{"formula": "O4SiTi", "sg": "C2", "case": "under uniaxial strain of +4.5% in the [001] direction", "xc": "revPBE", "energy relative to the unstrained cell [meV/atom]": 5.853, "uniaxial stress, positive in tension [GPa]": 2.378}
{"formula": "SbTmZr", "sg": "I4/mmm", "case": "under uniaxial strain of +2.4% in the [110] direction", "xc": "PET-OMat-S (machine-learned potential)", "energy relative to the unstrained cell [meV/atom]": 5.024, "uniaxial stress, positive in tension [GPa]": 2.642}